Computed values

DFT-r2SCAN run on monoclinic HfO2 (#14), rhenium substituting for hafnium, total spin moment of 0 μB in the -3 charge state and 1 μB in the -4 charge state, with a metastable structure in the -3 charge state (remark: one charge is never the lowest (negative U); a lower electronic state was found) finished: mass-weighted displacement ΔQ between the charge states (-3/-4) = 2.51 amu^½ Å, largest displacement of an atom between the charge states (-3/-4) = 0.17 Å